With DFT-PBEsol, we obtain for the (10-10) facet of kotulskite (PdTe) (slab thickness = 7.2 Å) a surface energy of 0.55 J/m². Calculations on a neutral silver-site vacancy (site 1 of 2) in PdAg2 (space group Pnma, #62) (supercell of 36 atoms) with DFT-PBEsol yield a density of states within about 0.4 eV of the Fermi level of 0.381 states/eV per atom. Calculations on a (110) surface slab of La3AuZn2 (film thickness ~8 Å) with DFT-r2SCAN yield a density of states within about 0.2 eV of the Fermi level of 0.997 states/eV per atom. Calculations on a neutral Sb vacancy in CuSbS2 (space group P-1) (32-atom cell, from the pure elements) with DFT (LDA) (remark: doubtful: it includes the strain energy of another functional's geometry) yield a defect formation energy of 1.46 eV. With DFT-PBEsol, we obtain for a neutral copper-on-gallium antisite in LaCu2Ga3 (space group P6/mmm, #191) (supercell of 36 atoms) a density of states within about 0.4 eV of the Fermi level of 0.328 states/eV per atom. Calculations on Cu2AgAuGa4O8 (space group C2/m, #12) with MACE-MPA-0 (machine-learned potential) yield a bulk modulus of 127 GPa. With r2SCAN+D3(BJ), we obtain for Mg2HgO3 (space group C2/m, #12) a density of 7.410 g/cm³, a mean distance to the nearest neighbour of 2.145 Å, a lattice constant a of 16.34 Å, a lattice constant b of 3.099 Å, a lattice constant c of 5.589 Å and a β of the conventional cell of 109.7 °. Calculations on CsIBr2 (space group R-3m, #166) with r2SCAN+SOC (remark: doubtful: it includes the strain energy of another functional's geometry) yield an energy of formation of -1.27 eV per atom. Calculations on a neutral gallium-on-yttrium antisite in YScGa (space group P4/nmm, #129) (supercell of 24 atoms) with DFT (LDA) yield a density of states within about 0.4 eV of the Fermi level of 1.152 states/eV per atom. With DFT-PBEsol, we obtain for substitutional tungsten on the vanadium site (next to 4 Al and 8 V) in V5Al3 (space group C2/m, #12) (on 1 of 20 sublattice sites) a substitution energy of 0.32 eV. With PBEsol+D3(BJ), we obtain for InGa3Al2Te6 (space group Cm, #8) a calculated band gap of 1.13 eV. Calculations on EuPtGe3 (space group I4mm, #107) with DFT-HSE06 (remark: doubtful) yield a density of states within about 0.2 eV of the Fermi level of 0.278 states/eV per atom and a spin polarisation near the Fermi level of -2.26 %.